Computed values

compound & space group & functional & atomic volume [Å3/atom] \\
\hline
Sr2Ag2IrO6 & C2/m & r2SCAN meta-GGA & 18.0 \\